First-principles data

TiZrCN (space group P4mm, no. 99) | PET-OMat-S (machine-learned potential) | formation energy from the elements: -1.32 eV/atom
RhAl2 (space group Fm-3m, no. 225) | PBEsol | formation energy from the elements: -0.65 eV/atom
Co2Al (space group P63/mmc, no. 194) | r²SCAN | formation energy from the elements: -0.14 eV/atom
Cd2Hg3ZnS6 (space group P3m1, no. 156) | PBEsol | formation energy from the elements: -0.41 eV/atom
ZrMoSi (space group I4/mmm) | WC | formation energy from the elements: -0.69 eV/atom
HgGaC4N4S4 (space group I-4, no. 82) | WC (remark: doubtful: it includes the strain energy of another functional's geometry) | formation energy from the elements: 0.22 eV/atom
BeCd5Te6 (space group P3m1, no. 156) | rVV10 (remark: doubtful: it includes the strain energy of another functional's geometry) | formation energy from the elements: -0.30 eV/atom
C16H11ClO (space group P1, no. 1) | TM (remark: doubtful: it includes the strain energy of another functional's geometry) | formation energy from the elements: -0.09 eV/atom